Calculated properties

* PbGeH8 (space group Amm2): DFT (PBEsol) cell volume per atom 9.7 A^3/atom